Simulation summary

[r2SCAN+U shifted to the HSE06 gap] Cs₂UI₂Cl₄ [I4/mmm]: refractive index at 589 nm (across c) = 1.77, refractive index at 589 nm (along c) = 1.83
[r²SCAN] Y₄Cu₃Sb₈ [I-42m]: mean Bader basin volume (Y) = 16.4 Å³, mean Bader basin volume (Cu) = 15.2 Å³, mean Bader basin volume (Sb) = 31.1 Å³
[r²SCAN] SrBiIn₂O₆ [R3]: mean Bader charge (Sr) = 1.63 e, mean Bader charge (Bi) = 2.12 e, mean Bader charge (In) = 1.94 e, mean Bader charge (O) = -1.27 e
[r²SCAN] BaIn₃Ge₂ [C2/m]: states at the Fermi level = 0.28 per eV per atom
[r²SCAN] ScFe₄Ge₆ [Fmm2]: volume = 14.9 Å³/atom
[r²SCAN] Ba₂Cu₃AgAs₄ [P-4m2]: electrons per atom (filled shells, As 4s) = 1.8, band centre from the Fermi level (filled shells, As 4s) = -10.73 eV, electrons per atom (filled shells, As 4p) = 4.2, band centre from the Fermi level (filled shells, As 4p) = -2.84 eV
[r2SCAN+rVV10] PbVO3Cl [Pnma]: energy of formation = -2.14 eV/atom
[r2SCAN+rVV10] Sr₂CaGaO [P4/mmm]: quadrupole coupling size (Ca) = 7.22 MHz, highest NQR line (Ca) = 1.55 MHz, field gradient Vzz (Ga) = 8.39 ×10²¹ V/m², field gradient's asymmetry (Ga) = 0.00, quadrupole coupling size (Ga) = 34.7 MHz, highest NQR line (Ga) = 17.4 MHz